Computed values

compound	space group	functional	remark	ΔE_mix vs. Cm Cu₂ZnIn₂S₅ and Cm Cu₂ZnIn₂Se₅ [meV/atom]
Cu2ZnIn2Se3S2	Cm	SCAN+rVV10	doubtful: it includes the strain energy of another functional's geometry	1.245